Simulation summary

We ran r2SCAN+rVV10 on CsCl-type TiZn and found that its formation energy is -0.23 eV/atom. When FeCrO4(OH) (space group P-1) is calculated with r²SCAN, the total magnetic moment per atom is 0.00 Bohr magnetons per atom. We ran r2SCAN+U+rVV10 on monoclinic Bi2MnFeO6 (space group Cm) and found that its total magnetic moment per atom is 0.00 Bohr magnetons per atom. When monoclinic C2N2S (space group Cm) is calculated with r2SCAN+D4, the total magnetic moment per atom is 0.00 Bohr magnetons per atom. When monoclinic PtI8 (space group C2/m) is calculated with r2SCAN+D4, the density ρ is 5.33 g/cm^3. When trigonal Ba8YNi (space group P-3m1) is calculated with r²SCAN, the largest atom-resolved magnetic moment is 0.11 Bohr magnetons, the magnetization is 0.00 T, the unsigned degree of spin polarisation at EF is 21 % and the energy change from FM to the most stable non-FM ordering is 56 meV per magnetic atom. We ran r²SCAN on fergusonite LaNbO4 (space group C2/c) and found that its density ρ is 5.85 g/cm^3, its energy relative to the most stable decomposition products is -84 meV/atom and its cohesive energy per atom is 7.05 eV/atom. Measurements on LaNbO4 (C2/c) find a density of 5.906 g/cm³ (monoclinic, powder, X-ray density, XRD unit cell). We ran r²SCAN on rhombohedral CoRhO2 (space group R-3m) and found that its formation energy is -1.04 eV/atom. When monoclinic PdRhO4 (space group P2/m) is calculated with GGA-PBEsol, the density ρ is 7.37 g/cm^3 and the density of states at the Fermi level is 0.59 per eV per atom. When orthorhombic KY2MnO5 (space group Immm) is calculated with r2SCAN+U, the total magnetic moment per atom is 0.00 Bohr magnetons per atom. When SrPbTe2 (space group R-3m) is calculated with r²SCAN, the theoretical hydrostatic band-gap deformation potential (∂Eg/∂ ln V) is -0.19 eV, the dE_g/dP is 4.9 meV per GPa and the theoretical volume deformation potential of the minimum direct band gap is -0.19 eV. When Tl2PtO2 (space group Ibam) is calculated with r2SCAN+rVV10, the theoretical band gap Eg is 0.34 eV. We ran r²SCAN on tetragonal Li5N2 (space group I41/amd) and found that its theoretical band gap Eg is 0.00 eV. We ran PBEsol+DMFT at 600 K on orthorhombic Ca2CoTcO5 (space group Pnma) (double counting: following, kelvin: 600) and found that its share of the density of states projected onto magnetic ions at the poorer gap edge in dynamical mean-field theory (0 if there is no gap or a wide band sets it) is 66 %. When MnGeN2 (space group P-4m2) is calculated with GGA-PBEsol, the largest atom-resolved magnetic moment is 3.18 Bohr magnetons, the magnetization is 0.00 T and the energy change from FM to the most stable non-FM ordering is -726 meV per magnetic atom. Experimentally, MnGeN2 (phase not stated) has an ordered moment of 4.8 μB (for Mn, 4.2 K). When trigonal Ti3C2N (space group P-3m1) is calculated with r²SCAN, the cell volume per atom is 9.9 Å³/atom.